- a-InGaZnO4, Zn atom (neighbours O at 1.88, 1.95 and 2.01 Å; nearest metal In at 2.99 Å; 1.8 Å from the defect) at an O vacancy (charge +1; the missing O was bonded to 3 In and 1 Zn; nearest metals Zn at 1.8 Å, In at 2.0 Å, In at 2.3 Å, In at 2.5 Å and Ga at 3.6 Å): HSE06 on r²SCAN geometries (remark: a learned potential made the glass; this form is never the stable one in HSE06) s-like net spin within the atom's PAW radius 0.035 electrons, n_p↑ − n_p↓ within the atomic PAW sphere 0.037 electrons, d spin density integrated over the atom's PAW sphere 0.005 electrons
- In-Ga-Zn oxide (amorphous, 1:3:2 metal atomic ratio), In atom (neighbours O at 2.11, 2.12, 2.18, 2.19, 2.29 and 2.44 Å; nearest metal Ga at 2.97 Å; 2.44 Å from the defect) at an O vacancy (charge +1; the missing O was bonded to 1 In and 3 Ga; nearest metals Ga at 1.6 Å, Ga at 1.8 Å, Ga at 2.3 Å, In at 2.4 Å and Ga at 3.2 Å): LAK on r²SCAN geometries (remark: a learned potential made the glass; this form is never the stable one in HSE06) s-like net spin within the atom's PAW radius -0.002 electrons, n_p↑ − n_p↓ within the atomic PAW sphere -0.002 electrons, d spin density integrated over the atom's PAW sphere 0.000 electrons